Computed values

compound & space group & system & theory & remark & result \\
\hline
Ti2WAl & Fm-3m & (110) surface, 11.1 Å film & HSE06 hybrid DFT & - & workfunction 4.62 eV \\
HfZrC & P3m1 & - & HSE06 hybrid DFT & doubtful: it includes the strain energy of another functional's geometry & ΔE$_f$ -0.72 eV atom⁻¹ \\